DFT (PBEsol) run on tetragonal Rb2CrH5 in P4/mmm, #123, neutral hydrogen monovacancy (2-fold site), 32-atom supercell (remark: not the ground state) finished: net magnetic moment of the simulation cell (spin only) = 13 μ_B, maximum spin magnetic moment on a single atom = 2.476 μ_B
hybrid DFT (HSE06) run on triclinic Ta3W2Mo2 in P-1, #2, (010)-oriented surface, 11.9 Å slab finished: calculated E_gap = 0.0 eV